1. HfO$_2$ on SiO$_2$ (both amorphous, model 2), Hf atom (bonded to 6 O at 2.00 to 2.47 Å; 3.4 Å into the amorphous HfO2 from the interface) in a stack: HSE06 (remark: one small model of the interface) net charge on Hf from ground-state IAO population analysis 1.59 e